Calculations on a Si atom (in a molecule with no bond to the surface; bonded to 4 O) of intact adsorbed Si(OEt)4 on amorphous SiO2 with 4.1 OH groups/nm² (at a coverage of 0.69/nm²) with r2SCAN+rVV10 (remark: one small patch, and a learned potential made the glass; the surface is metastable, as it has a lower form) yield a shortest Si–O bond of 1.61 Å, a length of the longest silicon–oxygen bond of 1.64 Å and a perpendicular height above the outermost heavy atom of the adsorbate-free substrate of 0.6 Å.